First-principles data

At the RPBE level, the vacancy-mediated Al self-diffusion jump in AlNi in No. 221 (jump vector (1, 0, 0) in fractional coordinates, jump length 2.86 Å) (remark: not checked against measurements) shows an energy barrier of 1.29 eV. According to DFT (PBEsol), the exchange of a solute Pt atom with a neighboring Ag vacancy in Ag in No. 225 (jump vector (0, 0.5, 0.5) in fractional coordinates, jump length 2.9 Å) (remark: not checked against measurements) has an energy barrier of 1.20 eV. At the r2SCAN meta-GGA level, the jump of one host Si atom into a neighboring Si vacancy in TiSi2 in Fddd (2.67 Å jump with fractional vector 0, 0.32, 0, with a the shortest axis and c the longest) (remark: not checked against measurements) shows an energy barrier of 0.27 eV. According to RPBE, the vacancy-mediated Al self-diffusion jump in WAl5 in No. 182 (2.75 Å hop from Al 2b to Al 6g, jump vector (0.34, 0.34, 0.25) in fractional coordinates) (remark: not checked against measurements) has an energy barrier of 0.69 eV and an energy barrier of the reverse jump of 0.49 eV. According to DFT (PBEsol), the exchange of a solute Ti atom with a neighboring Ru vacancy in Ru in No. 194 (jump vector (1, 1, 0) in fractional coordinates, jump length 2.7 Å) (remark: not checked against measurements) has an energy barrier of 1.06 eV. According to r2SCAN meta-GGA, the exchange of a solute W atom with a neighboring Cu vacancy in Cu in No. 225 (jump vector (0, 0.5, 0.5) in fractional coordinates, jump length 2.53 Å) (remark: not checked against measurements) has an energy barrier of 0.86 eV. At the RPBE level, the jump of one solute Mo atom into a neighboring Rh vacancy in Rh in Fm-3m (2.69 Å jump with fractional vector 0, 0.5, 0.5) (remark: not checked against measurements) shows an energy barrier of 2.00 eV. At the DFT (PBEsol) level, the vacancy-mediated Hf self-diffusion jump in AlHf in No. 63 (jump vector (1, 0, 0) in fractional coordinates, jump length 3.25 Å) (remark: not checked against measurements) shows an energy barrier of 2.37 eV. At the DFT (PBEsol) level, the vacancy-mediated Si self-diffusion jump in Ni2Si in No. 62 (jump vector (0.42, -0.5, -0.23) in fractional coordinates, jump length 3.2 Å) (remark: not checked against measurements) shows an energy barrier of 2.66 eV. At the RPBE level, the exchange of a solute Ag atom with a neighboring W vacancy in W in No. 229 (jump vector (0.5, 0.5, 0.5) in fractional coordinates, jump length 2.74 Å) (remark: not checked against measurements) shows an energy barrier of 0.58 eV. According to r2SCAN meta-GGA, the vacancy-mediated Al self-diffusion jump in TiAl2 in No. 65 (2.71 Å hop between equivalent Al 4j sites, jump vector (0.5, -0.15, 0) in fractional coordinates, a < b) (remark: not checked against measurements) has an energy barrier of 0.73 eV. According to DFT (PBEsol), the vacancy-mediated Al self-diffusion jump in Al3Pt2 in No. 164 (Al(2d) → equivalent Al(2d), d = 2.87 Å, jump vector (0.33, 0.67, -0.29) in units of a, b, c) (remark: not checked against measurements) has an energy barrier of 0.75 eV.